Sr₂RuPt₃Si₄ (P4̄m2, No. 115) by GGA-PBEsol => electronic DOS in a window of about ±0.2 eV centered on the Fermi energy 0.391 states/eV per atom, G_VRH 61.87 GPa, VRH Young's modulus 160.7 GPa, second-order elastic constant C11 214.3 GPa, second-order elastic constant C12 101.5 GPa, second-order elastic constant C13 96.60 GPa